DFT results

DFT (PBE) predicts that a (11-20)-oriented surface of rhombohedral ordered Mg0.8Cd0.2Se (#160) (film 6.4 angstroms in thickness) has a surface energy of 0.43 J/m². PBE+D3 predicts that a (010)-oriented surface of orthorhombic ordered Ge0.5Si0.5O2 (#65) (film 15.3 angstroms in thickness) (remark: doubtful: it includes the strain energy of another functional's geometry) has a surface energy of 1.28 J/m². DFT (PBEsol) gives the (110) surface of rock-salt ScN (Fm-3m) (6.3 Å film) a surface energy of 2.73 J/m². PET-OMAD-S (machine-learned potential) gives the (100) surface of IrCoSi2 (P21) (9.1 Å film) a surface energy of 2.31 J/m².